Calculated properties

the gas-phase dissociative electron attachment e⁻ + Pd(OH)(Me-amd) → Pd(Me-amd)⁻ (rearranged) + OH, Me-amd: N,N'-dimethylacetamidinato
functional: r2SCAN-D4//ωB97X-D3(BJ)
remark: not checked against measurements
0 K thermochemical threshold energy: 1.95 eV

gas-phase dissociative electron attachment e⁻ + 1,2,4,5-C6H2F4 → C6H2F3⁻ (SMILES Fc1[c]cc(F)c(F)c1) + F, parent molecule: 1,2,4,5-tetrafluorobenzene
functional: CCSD(T)//ωB97X-D3(BJ)
remark: not checked against measurements
0 K thermochemical threshold energy: 3.07 eV

gas-phase dissociative electron attachment e⁻ + TeCl(NEt2) → TeCl⁻ + NEt2
functional: r2SCAN-D4//ωB97X-D3(BJ)
remark: not checked against measurements
0 K thermochemical threshold energy: -0.47 eV

gas-phase dissociative ionization e⁻ + NbCl5(NCMe) → NbCl5 + MeCN⁺ + 2 e⁻, NCMe: acetonitrile
functional: r2SCAN-D4//ωB97X-D3(BJ)
remark: not checked against measurements
0 K thermochemical threshold energy: 12.41 eV

gas-phase ion-pair formation e⁻ + GeMe2(NMe2) → GeMe2⁻ + NMe2⁺ (rearranged) + e⁻
functional: B2GP-PLYP-D3(BJ)//ωB97X-D3(BJ)
remark: not checked against measurements
0 K thermochemical threshold energy: 7.33 eV

dissociative ionization of gaseous FeBr2(CO)2 by electron impact to give FeBr2(CO) + CO⁺ + 2 e⁻
functional: CCSD(T)//ωB97X-D3(BJ)
remark: not checked against measurements
0 K thermochemical threshold energy: 14.60 eV

gas-phase dissociative electron attachment e⁻ + Se(OH)(OtBu) → Se(OtBu)⁻ + OH
functional: B2GP-PLYP-D3(BJ)//ωB97X-D3(BJ)
remark: not checked against measurements
0 K thermochemical threshold energy: 1.06 eV

gas-phase dissociative electron attachment e⁻ + Nb(O)HEt2 → NbHEt2⁻ (rearranged) + O
functional: B2GP-PLYP-D3(BJ)//ωB97X-D3(BJ)
remark: not checked against measurements
0 K thermochemical threshold energy: 7.58 eV

gas-phase dissociative ionization e⁻ + LaCl3(PMe3) → LaCl3⁺ + PMe3 + 2 e⁻
functional: ωB97M-V//ωB97X-D3(BJ)
remark: not checked against measurements
0 K thermochemical threshold energy: 11.35 eV

gas-phase ion-pair formation e⁻ + Cr(CO)4(CNMe) → Cr(CO)3(CNMe)⁻ + CO⁺ + e⁻, CNMe: methyl isocyanide
functional: ωB97M-V//ωB97X-D3(BJ)
remark: not checked against measurements
0 K thermochemical threshold energy: 14.65 eV

gas-phase dissociative electron attachment e⁻ + BMe2(NiPr2) → BMe(NiPr2)⁻ + CH3
functional: ωB97M-V//ωB97X-D3(BJ)
remark: not checked against measurements
0 K thermochemical threshold energy: 4.39 eV

gas-phase dissociative ionization e⁻ + ScEt2(OH) → ScEt2⁺ (rearranged) + OH + 2 e⁻
functional: CCSD(T)//ωB97X-D3(BJ)
remark: not checked against measurements
0 K thermochemical threshold energy: 11.12 eV

gas-phase dissociative ionization e⁻ + La(NMe2)3 → La(NMe2)2 + NMe2⁺ (rearranged) + 2 e⁻
functional: ωB97M-V//ωB97X-D3(BJ)
remark: not checked against measurements
0 K thermochemical threshold energy: 9.22 eV

the gas-phase ion-pair formation e⁻ + Zr(OMe)4(OMe2) → Zr(OMe)4⁻ + Me2O⁺ + e⁻
functional: PBE0-D3(BJ)//ωB97X-D3(BJ)
remark: not checked against measurements
0 K thermochemical threshold energy: 10.45 eV

the gas-phase dissociative ionization e⁻ + MnCp(CO)(PH3) → MnCp(CO) + PH3⁺ + 2 e⁻
functional: ωB97M-V//ωB97X-D3(BJ)
remark: not checked against measurements; a ground state's spin is unsure
0 K thermochemical threshold energy: 10.43 eV

gas-phase ion-pair formation e⁻ + MnCp(CO)2(PH3) → MnCp(CO)2⁻ + PH3⁺ + e⁻
functional: PBE0-D3(BJ)//ωB97X-D3(BJ)
remark: not checked against measurements; the double hybrid and the other functionals disagree
0 K thermochemical threshold energy: 9.86 eV

gas-phase dissociative ionization e⁻ + RuCpH(CO) → RuCpH + CO⁺ + 2 e⁻
functional: CCSD(T)//ωB97X-D3(BJ)
remark: not checked against measurements; some of this molecule's thresholds have a large triples correction
0 K thermochemical threshold energy: 16.11 eV

gas-phase dissociative electron attachment e⁻ + SeMe(OSiMe3) → Se(OSiMe3)⁻ + CH3
functional: PBE0-D3(BJ)//ωB97X-D3(BJ)
remark: not checked against measurements
0 K thermochemical threshold energy: 0.61 eV

CF3⁻ formation from gaseous Co(CF3)(CO)4 by electron-induced ion-pair dissociation, leaving Co(CO)4⁺
functional: PBE0-D3(BJ)//ωB97X-D3(BJ)
remark: not checked against measurements; a ground state's spin is unsure
0 K thermochemical threshold energy: 7.82 eV

the gas-phase dissociative electron attachment e⁻ + AlMe2(iPr-amd) → AlMe(iPr-amd) + CH3⁻, iPr-amd: N,N'-diisopropylacetamidinato
functional: PBE0-D3(BJ)//ωB97X-D3(BJ)
remark: not checked against measurements
0 K thermochemical threshold energy: 3.60 eV

gas-phase ion-pair formation e⁻ + Ti(CH2tBu)Cl3 → TiCl3⁻ + CH2tBu⁺ (rearranged) + e⁻
functional: PBE0-D3(BJ)//ωB97X-D3(BJ)
remark: not checked against measurements
0 K thermochemical threshold energy: 6.47 eV

gas-phase ion-pair formation e⁻ + InH2(NMe2) → InH2⁻ + NMe2⁺ (rearranged) + e⁻
functional: ωB97M-V//ωB97X-D3(BJ)
remark: not checked against measurements
0 K thermochemical threshold energy: 7.09 eV

gas-phase EI fragmentation pathway TaClBr4 + e⁻ → TaBr4 + Cl⁺ + 2e⁻
functional: CCSD(T)//ωB97X-D3(BJ)
remark: not checked against measurements
0 K thermochemical threshold energy: 16.38 eV

the gas-phase dissociative ionization e⁻ + ScCl2(OSiMe3) → ScCl2⁺ + OSiMe3 + 2 e⁻
functional: PBE0-D3(BJ)//ωB97X-D3(BJ)
remark: not checked against measurements
0 K thermochemical threshold energy: 12.77 eV

gas-phase dissociative ionization e⁻ + BMe2(hfac) → BMe(hfac) + CH3⁺ + 2 e⁻, hfac: hexafluoroacetylacetonato
functional: r2SCAN-D4//ωB97X-D3(BJ)
remark: not checked against measurements
0 K thermochemical threshold energy: 11.61 eV

gas-phase ion-pair formation e⁻ + ScEt2(OH) → ScEt2⁺ (rearranged) + OH⁻ + e⁻
functional: ωB97M-V//ωB97X-D3(BJ)
remark: not checked against measurements
0 K thermochemical threshold energy: 9.23 eV

gas-phase dissociative ionization e⁻ + CoCp(CO)(CNMe) → Co(CO)(CNMe) + Cp⁺ + 2 e⁻, CNMe: methyl isocyanide
functional: B2GP-PLYP-D3(BJ)//ωB97X-D3(BJ)
remark: not checked against measurements; spin-contaminated
0 K thermochemical threshold energy: 11.75 eV

gas-phase dissociative electron attachment e⁻ + TeMe(NHtBu) → TeMe⁻ + NHtBu
functional: ωB97M-V//ωB97X-D3(BJ)
remark: not checked against measurements
0 K thermochemical threshold energy: 0.38 eV

gas-phase dissociative ionization e⁻ + PMe2(NEtMe) → PMe(NEtMe)⁺ + CH3 + 2 e⁻
functional: CCSD(T)//ωB97X-D3(BJ)
remark: not checked against measurements
0 K thermochemical threshold energy: 9.02 eV

gas-phase ion-pair formation e⁻ + Bi(NMe2)2 → Bi(NMe2)⁻ + NMe2⁺ (rearranged) + e⁻
functional: PBE0-D3(BJ)//ωB97X-D3(BJ)
remark: not checked against measurements
0 K thermochemical threshold energy: 6.22 eV

gas-phase dissociative electron attachment e⁻ + LaEt2(OH) → LaEt2⁻ (rearranged) + OH
functional: ωB97M-V//ωB97X-D3(BJ)
remark: not checked against measurements
0 K thermochemical threshold energy: 4.87 eV

the gas-phase ion-pair formation e⁻ + NbCl5(SMe2) → NbCl4(SMe2)⁺ + Cl⁻ + e⁻
functional: B2GP-PLYP-D3(BJ)//ωB97X-D3(BJ)
remark: not checked against measurements
0 K thermochemical threshold energy: 6.58 eV